At the DFT-HSE06 level, a Si dangling bond (backed by two Ge and one Si) with P in place of the Si near the interface of HfO2/SiO2 on Si0.75Ge0.25(001) strained to Si (0.6 Å into the Si₀.₇₅Ge₀.₂₅ from interface 4, lower (001) face of Si₀.₇₅Ge₀.₂₅ against SiO₂) (remark: one site in one model) shows a net spin moment (charge state 0) of 0.00 μB, a length of the P atom's shortest bond, to Si (charge state 0) of 2.327 Å and an intrinsic atomic orbital (IAO) charge of the P atom (charge state 0) of -0.24 e. According to PW6B95-D3(BJ)//ωB97X-D3(BJ), the gas-phase abstraction WBr5 + CH3 → WBr4 + CH3Br (remark: the same calculation in ωB97M-V missed its lab check on transition metals' reaction enthalpies; strong spin-orbit coupling is left out) has a reaction enthalpy at 298 K of -108.4 kJ/mol.